Q: What does r²SCAN give for the V_Si(H)_4 defect near the interface of a SiO2 overlayer on Si-strained Si0.75Ge0.25(110) (2.9 Å into the Si0.75Ge0.25 from interface 1) (remark: one site in one model; this method missed its lab check)?
A: The bond length Si-H (q = 0) is 1.474 Å, the harmonic Si-H stretch frequency at charge 0 is 2271 cm^-1, the anharmonic Si-H stretch wavenumber, charge state 0 is 2204 cm^-1, the harmonic ν(Si-D) at q = 0 is 1634 cm^-1 and the anharmonic fundamental Si–²H stretch wavenumber, charge state 0 is 1599 cm^-1.